Simulation summary

Sb_3 supported on the 0.5 ML (2×1) phase of O chemisorbed in the threefold hollows of W(110), lowest-energy structure found, unreacted with the surface / r²SCAN+rVV10 (remark: this method missed its lab check; a much lower form may have been missed) / energy per atom to break the cluster up completely into isolated adatoms on the surface -0.06 eV / E_(N−1) + E1 − EN (adsorbed clusters and isolated adatom) -0.05 eV / per-atom atomisation energy of the adsorbed cluster into gas-phase atoms, leaving the clean slab 3.38 eV